crystal  symmetry  system  theory  remark  result
wurtzite AlN  -  Sc–Zr defect pair (Sc_Al–Zr_Al), defect charge -1, total spin 1, approximate point group Cs  PBEsol on HSE06 geometries  -  total aluminum spin population 0.33 electrons; total nitrogen spin population 0.45 electrons; total scandium spin population 0.45 electrons; total zirconium spin population 0.77 electrons
θ-Al2O3  #12  N–H defect pair (N_O–H_i), charge state +1, total spin 1/2, O site with CN = 3 (avg. O–Al 1.79 Å), point group ≈ C1  r2SCAN on HSE06 geometries  this charge is never the stable one  total aluminum spin population 0.00 electrons; total hydrogen spin population 0.00 electrons; total nitrogen spin population 0.84 electrons; total oxygen spin population 0.16 electrons